| crystal | system | theory | remark | result |
|---|---|---|---|---|
| Ti₃AlC(001)/monoclinic HfO₂(001)/Ti₃AlC(001) | Cl on C's site (0.8 Å into the electrode from the electrode's outer plane; nearest its centre are Cl at 0.0 Å, Ti at 2.3 Å and Ti at 2.3 Å) in a stack | PBEsol on r²SCAN geometries | atoms' shifts narrowly missed their lab check; one small model of the interface; includes a wider rearrangement of the stack; the stack's own moments are left out | O 1s ΔBE due to the defect (initial state, single atom, r = 3.2 Å from the defect centre) 0.07 eV; Al 2p ΔBE due to the defect (initial state, single atom, r = 3.2 Å from the defect centre) -0.08 eV; Ti 2p ΔBE due to the defect (initial state, single atom, r = 3.3 Å from the defect centre) -0.07 eV; O 1s ΔBE due to the defect (initial state, single atom, r = 3.9 Å from the defect centre) 0.32 eV; defect-induced initial-state O 1s binding-energy shift for one atom 4.0 Å from the defect center (lower-valued of 2 site types at that distance) 0.04 eV; initial-state O 1s BE shift due to the defect for the atom with the higher of 2 distinct values 4.0 Å from its center 0.33 eV |
| non-crystalline Al₂O₃ layer over a non-crystalline InGaZn₄O₇ underlayer | O vacancy (charge +2; 0.1 Å into the amorphous Al2O3 from the interface; nearest its centre are Al at 2.0 Å, Zn at 2.1 Å and O at 2.2 Å) in a stack | PBEsol on HSE06 geometries | atoms' shifts narrowly missed their lab check; one small model of the interface; includes a wider rearrangement of the stack | defect-induced initial-state O 1s binding-energy shift for one atom 2.6 Å from the defect center (lower-valued of 2 site types at that distance) 0.47 eV; initial-state O 1s BE shift due to the defect for the atom with the higher of 2 distinct values 2.6 Å from its center 1.11 eV; Al 2p ΔBE due to the defect (initial state, single atom, r = 2.6 Å from the defect centre) 0.14 eV; O 1s ΔBE due to the defect (initial state, single atom, r = 2.7 Å from the defect centre) 0.80 eV; O 1s ΔBE due to the defect (initial state, single atom, r = 2.9 Å from the defect centre) 0.72 eV; Al 2p ΔBE due to the defect (initial state, single atom, r = 3.0 Å from the defect centre) 0.49 eV |